Simulation summary

Crystal; Space group; Case; Theory; Work function Φ [eV]
BaIn6; Cmmm; (010) facet; DFT-r2SCAN; 2.90
MnFeGa2; Pmmm; (110) facet; DFT-r2SCAN; 4.51